With HISS, we obtain for a stack of HfO2/SiO2 on Si(001) (model 2) (interface 3, the second interface of SiO2 with HfO2) (remark: one small model of the interface; the same calculation in HSE06 missed its lab check) a height of the valence band edge of amorphous SiO$_2$ above that of amorphous HfO$_2$ of -0.97 eV and a conduction-band discontinuity ΔE$_c$, amorphous HfO$_2$ minus amorphous SiO$_2$ of -1.22 eV.